Simulation summary

[PBE+D3(BJ)] NbMo3S4Se4 in Pm: Nb-site bond length averaged over the 6 nearest neighbours = 2.485 Å
[PBE] Zr2NbSnTe8 in P2/m: Nb-site bond length averaged over the 6 nearest neighbours = 2.820 Å